Simulation summary

tetragonal Na$_{2}$LaLuO$_{4}$ (space group I$\bar{4}$m2, No. 119) by DFT-PBEsol (remark: doubtful: it includes the strain energy of another functional's geometry) -> mixing enthalpy with respect to I41/amd NaLaO$_{2}$ and I41/amd NaLuO$_{2}$ 20.16 meV/atom